Computed values

compound; space group; functional; result
Na2PaNpN4; P2/m; r2SCAN shifted to the HSE06 gap; "refractive index at long wavelengths 2.48; electronic permittivity 6.14; refractive index at 589 nm 2.71; birefringence at long wavelengths 0.586; birefringence at 589 nm 0.784; onset of direct absorption at 1 per μm 2.52 eV"
RaGaSiH; P3m1; r2SCAN shifted to the HSE06 gap; "refractive index at long wavelengths 3.59; electronic permittivity 12.9; refractive index at 589 nm 4.17; birefringence at long wavelengths 0.547; birefringence at 589 nm 0.692; onset of direct absorption at 1 per μm 1.43 eV"
C16H6S6; C2/c; r2SCAN+rVV10 shifted to the HSE06 gap; "refractive index at long wavelengths 2.30; electronic permittivity 5.28; refractive index at 589 nm 2.84; birefringence at long wavelengths 1.013; birefringence at 589 nm 2.086; onset of direct absorption at 1 per μm 2.31 eV"
Cs4Fe3F10; Cmce; r2SCAN+U shifted to the HSE06 gap; "refractive index at long wavelengths 1.54; electronic permittivity 2.37; refractive index at 589 nm 1.55; birefringence at long wavelengths 0.002; birefringence at 589 nm 0.003; Abbe number 63"